SrZr3N4 (#194)
functional: r2SCAN
EFG V_zz (Sr): -14.8 ×10²¹ V/m²
Sr-site field-gradient asymmetry parameter: 0.00
Sr NQCC (absolute value): 109 MHz
highest NQR transition frequency for Sr: 18.1 MHz

HfZr2Ni3PdAs4 (#6)
functional: r2SCAN
plasma frequency: 1.07 eV
√⟨v_F²⟩: 2.42 ×10⁵ m/s
interconnect figure of merit ρλ: 114 ×10⁻¹⁶ Ω m²
min. plasma freq.: 0.90 eV
highest plasma frequency ω_p in any direction: 1.18 eV
resistivity scaling figure of merit ρλ for the best axis: 94.4 ×10⁻¹⁶ Ω m²

Ba(SH)2 (P-3m1)
functional: r²SCAN+rVV10
mean atoms-in-molecules (AIM) basin volume for Ba: 29.2 Å3
mean atoms-in-molecules (AIM) basin volume for H: 8.1 Å3
mean atoms-in-molecules (AIM) basin volume for S: 37.5 Å3

Y2Ag3Ga (#25)
functional: r2SCAN
bulk elastic modulus: 77 GPa

ZnCr3O(PO4)3 (#11)
functional: r²SCAN+U
m_e*: 5.20 m0

HfNb2Mn (#71)
functional: r2SCAN
mean atomic volume: 16.9 Å^3/atom

Ag5Au (#38)
functional: r2SCAN
(ρλ)_max (worst transport axis): 10.2 ×10⁻¹⁶ Ω m²

NiIrZnSn (F-43m)
functional: r2SCAN
distance between the nearest iridium and tin atoms: 2.67 angstrom
distance between the nearest nickel and zinc atoms: 2.67 angstrom

Y6Rh5Pt (Cmmm)
functional: r2SCAN
heat of formation: -0.94 eV/atom

NdRuSi3 (I4mm)
functional: r2SCAN
5d-projected local density of states at the Fermi level per eV per neodymium atom: 0.28
4d-projected local density of states at the Fermi level per eV per ruthenium atom: 0.49
3p-projected local density of states at the Fermi level per eV per silicon atom: 0.20

Cu2MgSn3S8 (R-3m)
functional: r2SCAN
mean Bader charge on copper atoms: 0.60 e
mean Bader charge on magnesium atoms: 1.69 e
mean Bader charge on tin atoms: 1.66 e
mean Bader charge on sulfur atoms: -0.99 e

kappa-phase Hf9Mo4B
functional: r2SCAN
real relative permittivity (n² − k²) at 633 nm: 3.8
imaginary part of the dielectric function at 633 nm: 27

V2Mn3Ga (#65)
functional: r2SCAN
imaginary dielectric function ε_2 (interband only) at 0.5 eV: 37
imaginary dielectric function ε_2 (interband only) at 0.75 eV: 24
imaginary dielectric function ε_2 (interband only) at 1 eV: 19
imaginary dielectric function ε_2 (interband only) at 1.25 eV: 20
imaginary dielectric function ε_2 (interband only) at 1.5 eV: 20
imaginary dielectric function ε_2 (interband only) at 2 eV: 20

ZrNbCo (#70)
functional: r2SCAN
imaginary dielectric function ε_2 (interband only) at 3 eV: 20
imaginary dielectric function ε_2 (interband only) at 5 eV: 11

Ca2Pd3Ge4Si (P-4m2)
functional: r2SCAN
spectral extent of optical hyperbolicity: 0.00 eV
average interband contribution to Im(ε) in the 800–2500 nm range: 35

C9H13Cl3N2O (#2)
functional: r²SCAN+rVV10 shifted to the HSE06 gap
589 nm refractive index along an indicatrix axis inclined at 40° to b: 1.52
refractive index at 589 nm for light polarized at 49° to a: 1.76
n at 589 nm along the indicatrix axis 22° from the crystallographic c axis: 1.89

Ti2Ta6W (#164)
functional: r2SCAN
calculated band gap: 0.00 eV

pyrochlore bismuth pyrostannate (#227)
functional: GW (G₀W₀@r²SCAN)
calculated direct band gap: 4.43 eV
Z_VBM: 0.77
renormalisation factor Z at the conduction-band minimum: 0.83
calculated band gap including spin-orbit coupling: 3.60 eV
calculated minimum direct band gap with spin-orbit coupling: 3.92 eV
observed: Bi2Sn2O7 (phase not stated): optical gap = 2.75 eV (Tauc plot, hydrothermal powder, UV-vis diffuse reflectance)

Sc6As2P3Te (#12)
functional: r2SCAN
elastic constant C46: -8.0 GPa

CuInZrSe2S (Cmcm)
functional: r2SCAN
elastic constant C11: 103 GPa
elastic constant C12: 20.0 GPa
elastic constant C13: 14.9 GPa
elastic constant C22: 55.0 GPa
elastic constant C23: 15.8 GPa
elastic constant C33: 131 GPa

Hf3Zr5N2 (#72)
functional: r2SCAN
imaginary dielectric function ε_2 (interband only) at 3 eV: 11
imaginary dielectric function ε_2 (interband only) at 5 eV: 7.9

silicon dioxide (#2)
functional: r2SCAN
m*_DOS (electrons): 0.65 m0
effective density of states for electrons at T = 300 K: 1.3e+19 per cm³
splitting between the lowest and second-lowest conduction bands: 0.51 eV
effective mass of a hole (m*_h): 15 m0
m*_DOS,h: 6.7 m0
300 K effective density of valence-band states N_V: 4.4e+20 per cm³

MnPaGe2O8 (#119)
functional: r²SCAN+U
color coordinate L*: 38
a*: 0.00
colour coordinate b*: -5
CIELAB chroma: 5

Y2Ni5Zn5 (#47)
functional: r2SCAN
optical reflectivity R at 450 nm: 57 %
optical reflectivity R at 550 nm: 58 %
optical reflectivity R at 633 nm: 60 %
optical reflectivity R at 650 nm: 60 %

NaCu2VSe4 (#111)
functional: r²SCAN+rVV10
mean atomic volume: 26.7 Å^3/atom

V2MnGa (#71)
functional: r2SCAN
(ρλ)_max (worst transport axis): 22.2 ×10⁻¹⁶ Ω m²

Ca2CuFeO3S (#129)
functional: r²SCAN shifted to the HSE06 gap
refractive index at 589 nm (E ⊥ c): 2.44
n_c(589 nm): 2.31

Rb5TlF6 (#12)
functional: r2SCAN
heat of formation: -2.70 eV/atom

Sr2Pd2In (#71)
functional: r2SCAN
imaginary dielectric function ε_2 (interband only) at 3 eV: 6.4
imaginary dielectric function ε_2 (interband only) at 5 eV: 3.4

rocksalt germanium monoselenide (#225)
functional: r2SCAN
mean atoms-in-molecules (AIM) basin volume for Ge: 18.0 Å3
mean atoms-in-molecules (AIM) basin volume for Se: 26.3 Å3

BaCu(CO3)F2 (#176)
functional: r2SCAN
in-plane (ab) electron effective mass: 29 m0
electron effective mass along c: 14 m0

InSnBr2F (P21/m)
functional: r²SCAN+SOC
r2SCAN-calculated gap including spin-orbit effects: 2.36 eV